[r²SCAN] cobalt substituting for silicon at the Σ5 (210)[001] symmetric tilt grain boundary in fluorite NiSi2, solute on the Si site 0.7 Å away from the interface plane, boundary area of 1.30 nm² per solute atom (remark: not checked against measurements; the solute relaxes over 1 Å off that site): E_seg relative to a substitutional site in bulk NiSi2 (negative if bound) = -0.43 eV
[r²SCAN] P substituting for Ni at the metastable form of the coincidence interface of Si-terminated NiSi2(111) with N-terminated TiN(111), substituting at the most open Ni lattice site, areal density one solute per 0.88 nm², 7:12 cell matching, rotation angle 10.9°, TiN in-plane strains of -2.8% and -2.8% (remark: not checked against measurements; an idealized interface, with no sites tried inside the TiN; the clean interface may be only metastable): E_seg relative to a substitutional site in bulk NiSi2 (negative if bound) = -2.34 eV
[r²SCAN] Al substituting for Ni at the coincidence interface of Si-terminated NiSi2(111) with O-terminated α-quartz SiO2(0001), substitutional at the Ni site under greatest compression, 0.88 nm² per solute, 7:4 supercell matching, rotation 19.1°, in-plane strain in SiO2 of 2.4% and 2.4% (remark: not checked against measurements; an idealized interface, with no sites tried inside the SiO2; the partner has distorted): E_seg relative to a substitutional site in bulk NiSi2 (negative if bound) = 0.20 eV